Simulation summary

(1 1 0) Ir3Rh2 surface (space group I4/mmm, no. 139), 7.6 Å film; HSE06 hybrid DFT; calculated band gap: 0.00 eV
(1 1 0) NiAg8 surface (space group I4/mmm, no. 139), 6.0 Å film; HSE06 hybrid DFT; calculated band gap: 0.00 eV
(11-20) YScAsTe surface (space group R3m, no. 160), 8.0 Å film; optPBE-vdW; calculated band gap: 0.00 eV
K2TlFeO4 (space group I-4, no. 82); PBEsol0 (remark: not the ground state); calculated band gap: 2.64 eV
(1 0 0) Hf3NiGe2 surface (space group Pnma, no. 62), 10.6 Å film; HSE06 hybrid DFT; calculated band gap: 0.00 eV
Y2AuCuSi2 (space group P-6m2), (11-20) surface, 8.3 Å film; HSE06 hybrid DFT; calculated band gap: 0.00 eV
Y2RuCo (space group Fm-3m, no. 225); HSE12s; calculated band gap: 0.00 eV
(1 1 0) Heusler TiFe2Al surface, 6.1 Å film; r2SCAN meta-GGA (remark: doubtful); calculated band gap: 0.00 eV
Ta4WRu (space group P4/mmm, no. 123); MS-B86bl; calculated band gap: 0.00 eV
Y8FeGa2 (space group C2/m), (100) surface, 8.5 Å film; HSE03; calculated band gap: 0.00 eV
Ba4SbTe2Cl (space group I4/mmm), (100) surface, 13.7 Å film; HSE06 hybrid DFT; calculated band gap: 1.31 eV
Y2Cu2GeSn (space group P3m1), (11-20) surface, 8.7 Å film; r2SCAN meta-GGA; calculated band gap: 0.00 eV
Sn2SSe (space group Pmc21), sheet, 1 layer; HSE06@PBE; calculated band gap: 1.78 eV
(11-20) SrNiTeO6 surface (space group P312, no. 149), 7.5 Å film; PBEsol+DMFT; calculated band gap: 0.78 eV
Ir21AlCd2 (space group Immm, no. 71); HSE06 hybrid DFT; calculated band gap: 0.00 eV
SrBe2N2 (space group I4/mcm), (100) surface, 5.6 Å film; HSE06 hybrid DFT; calculated band gap: 2.29 eV
Rb2NaIrCl6 (space group P-3m1), (11-20) surface, 10.5 Å film; HSE06 hybrid DFT; calculated band gap: 3.31 eV
(1 1 0) LaYRhCu surface (space group F-43m, no. 216), 7.4 Å film; DFT (PBEsol); calculated band gap: 0.00 eV
(0 1 0) ordered Hf0.5Ti0.5Ge2 surface (space group Amm2, no. 38), 5.6 Å film; r2SCAN meta-GGA; calculated band gap: 0.00 eV
(11-20) ordered Ga0.8Al0.2As0.8Sb0.2 surface (space group R3m, no. 160), 8.1 Å film; DFT-LDA; calculated band gap: 0.98 eV
KLiTlSb (space group R3m), (11-20) surface, 7.1 Å film; HSE06 hybrid DFT; calculated band gap: 0.71 eV
(0 0 1) Y5AuTe4 surface (space group I4/m, no. 87), 9.1 Å film; HSE06 hybrid DFT; calculated band gap: 0.00 eV
GdLa2O3, (10-10)-oriented film, about 9 Å thick (on the ordered crystal's own axes), with Y for the outermost La; HSE06 hybrid DFT; calculated band gap: 0.00 eV
ordered BeZnTe0.5S1.5 (space group Cm, no. 8); DSH; calculated band gap: 2.46 eV
(11-20) Pd2NiAu surface (space group R-3m, no. 166), 4.1 Å film; PBEsol+DMFT; calculated band gap: 0.00 eV
SnSiGe2 (space group P-3m1), (10-10) surface, 7.1 Å film, hydrogen-capped; HSE06 hybrid DFT; calculated band gap: 1.24 eV
Ga2Se5 (space group C2/m, no. 12); DD-RSH-CAM; calculated band gap: 1.96 eV
ordered LiTa2.5Nb0.5O8 (space group Pc, no. 7); DD-RSH-CAM; calculated band gap: 6.21 eV
Hf3Te (space group I-4, no. 82); DFT (PBEsol); calculated band gap: 0.00 eV
barium fluosilicate (BaSiF6) (space group Fm-3m, no. 225); HSE12+SOC; calculated band gap: 9.66 eV
ordered Mg2Sn0.5Ge0.5O4 (space group Cm, no. 8); HSE06 hybrid DFT; calculated band gap: 4.72 eV
(11-20) BaAgF6 surface (space group R-3m, no. 166), 3.8 Å film; v2-sregTM; calculated band gap: 0.00 eV